First-principles data

formula & space group & case & functional & remark & formation enthalpy [eV per atom] \\
\hline
monoclinic HfTiVSe6 & Cm & nanosheet, 1 monolayer & r2SCAN & doubtful: it includes the strain energy of another functional's geometry & -1.2 \\